{"compound": "Ca4HgCdPb2", "space_group": "R-3m", "method": "DFT-r2SCAN", "mean Bader basin volume (Ca) [Å³]": 15.6, "mean Bader basin volume (Hg) [Å³]": 37.4, "mean Bader basin volume (Cd) [Å³]": 35.6, "mean Bader basin volume (Pb) [Å³]": 46.4}
{"compound": "Pd2AuZn", "space_group": "Fm-3m", "method": "DFT-r2SCAN", "mean Bader basin volume (Pd) [Å³]": 16.0, "mean Bader basin volume (Au) [Å³]": 17.6, "mean Bader basin volume (Zn) [Å³]": 11.6}
{"compound": "C15H5BBr2Cl4F2N2O", "space_group": "P-1", "method": "r2SCAN+rVV10", "mean Bader basin volume (C) [Å³]": 9.5, "mean Bader basin volume (H) [Å³]": 6.4, "mean Bader basin volume (B) [Å³]": 1.2, "mean Bader basin volume (O) [Å³]": 12.4, "mean Bader basin volume (N) [Å³]": 11.7, "mean Bader basin volume (Br) [Å³]": 34.0}
{"compound": "monoclinic C7H2F5NO", "space_group": "P2_1/c", "method": "r2SCAN+rVV10", "mean Bader basin volume (C) [Å³]": 8.1, "mean Bader basin volume (H) [Å³]": 2.5, "mean Bader basin volume (O) [Å³]": 16.5, "mean Bader basin volume (N) [Å³]": 17.0, "mean Bader basin volume (F) [Å³]": 14.9}